First-principles data

crystal & space group & case & method & remark & E$_{f}$ [eV] \\
\hline
SrMg$_{2}$Zn$_{9}$ & C2/m & neutral vacant zinc site (Va$_\text{Zn}$) (site 1 of 3), 36-atom simulation cell, with respect to the elemental phases & HSE06 & doubtful: it includes the strain energy of another functional's geometry & 0.33 \\
Zn$_{7}$SSe$_{6}$ & Imm2 & neutral vacant zinc site (Va$_\text{Zn}$) (site 3 of 4), 28-atom simulation cell, with respect to the elemental phases & rev-vdW-DF2 & doubtful: it includes the strain energy of another functional's geometry & 3.07 \\
RhNiCu$_{2}$Al$_{4}$ & Amm2 & neutral vacant rhodium site (Va$_\text{Rh}$), 32-atom simulation cell, with respect to the elemental phases & PBEsol & - & 2.05 \\
Ba3Ru2ZnO9 & P-3m1 & neutral Ru vacancy, 30-atom cell, from the pure elements & r2SCAN & - & 6.74 \\
V2WTa2C5 & R3m & neutral C vacancy (site 3 of 5), 40-atom cell, from the pure elements & r²SCAN+rVV10 & doubtful: the cells may differ in a second way, such as a distortion that only some of them made, so their differences needn't come from the stated change & 0.32 \\
Cd2Hg3Zn2Te7 & Cm & neutral Te vacancy (site 2 of 7), 42-atom cell, from the pure elements & HSE06 & doubtful: it includes the strain energy of another functional's geometry & 1.62 \\
Ta$_{3}$PbS$_{6}$ & P6$_{3}$/mcm & neutral lead-on-sulfur antisite (Pb$_\text{S}$), 40-atom simulation cell, with respect to the elemental phases & HSE06 & doubtful: it includes the strain energy of another functional's geometry & 3.68 \\
SnPtS2Se2 & - & neutral Sn vacancy in a sheet, 36-atom cell, from the pure elements & r²SCAN+D3(BJ)-ATM & doubtful: it includes the strain energy of another functional's geometry & 3.61 \\
CaCuSn & P31m & neutral calcium self-interstitial (Ca$_\text{i}$), 27-atom simulation cell, with respect to the elemental phases & optPBE-vdW & doubtful: it includes the strain energy of another functional's geometry & 2.56 \\
famatinite-type In$_{0.25}$Ga$_{0.75}$P & - & neutral vacant indium site (Va$_\text{In}$), 32-atom simulation cell, with respect to the elemental phases & PBEsol+D3 & doubtful: it includes the strain energy of another functional's geometry & 4.19 \\
ScHfSb & P4/nmm & neutral Ar interstitial, 24-atom cell, from the pure elements & TM & doubtful: it includes the strain energy of another functional's geometry & 4.75 \\
YAuGa6 & P4/mmm & neutral C interstitial, 32-atom cell, from the pure elements & r2SCAN & - & 5.54 \\
CsMgAgSe$_{2}$ & C2/m & neutral silver-on-magnesium antisite (Ag$_\text{Mg}$), 30-atom simulation cell, with respect to the elemental phases & HSE06 & doubtful: it includes the strain energy of another functional's geometry & 3.47 \\
La$_{2}$Au$_{3}$Al$_{4}$Ge & P$\bar{4}$m2 & neutral germanium self-interstitial (Ge$_\text{i}$), 30-atom simulation cell, with respect to the elemental phases & HSE06 & doubtful: it includes the strain energy of another functional's geometry & 2.29 \\
Y4N2S2Se & C2/m & neutral Se-on-S antisite, 27-atom cell, from the pure elements & LDA & doubtful: it includes the strain energy of another functional's geometry & 0.42 \\
Mg$_{9}$LaRh$_{3}$ & P$\bar{1}$ & neutral vacant rhodium site (Va$_\text{Rh}$) (next to 10 Mg), 26-atom simulation cell, with respect to the elemental phases & MS-B86bl & doubtful: it includes the strain energy of another functional's geometry & 1.97 \\